Calculated properties

We ran RPBE on ZrWC₂ (R3̄m, No. 166) and found that its D(E) averaged from about 0.4 eV below to about 0.4 eV above EF is 0.292 states/eV per atom.
When MgCu4Sn-type MgGdNi₄ is calculated with PBEsol, the D(E) averaged from about 0.4 eV below to about 0.4 eV above EF is 0.852 states/eV per atom, the DOS spin polarization near EF is 5.66 % and the max. atomic spin moment ms is 6.808 Bohr magnetons.
We ran LDA on VSnS₃Se (P2₁/m, No. 11) and found that its D(E) averaged from about 0.4 eV below to about 0.4 eV above EF is 0.616 states/eV per atom, its DOS spin polarization near EF is 19.09 % and its max. atomic spin moment ms is 0.424 Bohr magnetons.
When a neutral Cl vacancy in K3ClI2 (C2/m) (under +2.4% of biaxial strain in the (11-20) plane (on the ordered crystal's own axes), 24-atom cell) is calculated with PBEsol, the average outward breathing displacement of the defect's nearest neighbours is 0.086 Å and the largest displacement of a host atom is 0.126 Å.
We ran MACE-MPA-0 (machine-learned potential) on ordered In₀.₂Ga₀.₈Sb (Cm, No. 8) and found that its formation energy is -0.15 eV per atom.
We ran optB88-vdW on the (001) surface of MoGeSi (Cmcm) (11.6 Å film) (remark: doubtful: it includes the strain energy of another functional's geometry) and found that its surface formation energy is 1.98 J/m².
When the (110) surface plane of H₄NBr (P4̄3m, No. 215) (11.2 Å thick) is calculated with PBE0@PBE, the theoretical min. direct gap is 5.681 eV.
When an aluminum-for-zinc substitution (Al(Zn)) (site 5 of 6) in Zn₆S₄SeTe (P3m1, No. 156) (4.17% Al-doped) is calculated with PBEsol, the lattice parameter a is 3.918 Å, the lattice parameter c is 19.11 Å, the ⟨d⟩ from the doped site to its 4 NNs is 2.349 Å and the volumetric strain based on volume per atom is 0.643 %.
We ran HSEsol on the (100) surface of TaNbSb2 (Imm2) (9.2 Å film) and found that its electron work function is 4.78 eV.
When Ca2Si2P3Br3 (Cm) is calculated with LDA (remark: doubtful: it includes the strain energy of another functional's geometry), the formation energy is -0.82 eV per atom.
When the (110) surface plane of Ni₂CuAl (Pmm2, No. 25) (4.2 Å thick) is calculated with PBE, the D(E) averaged from about 0.2 eV below to about 0.2 eV above EF is 0.713 states/eV per atom.
When the (112̄0) surface plane of Ca₃SSe₂ (P6̄m2, No. 187) (10.2 Å thick) is calculated with r2SCAN+rVV10, the EA is 2.33 eV.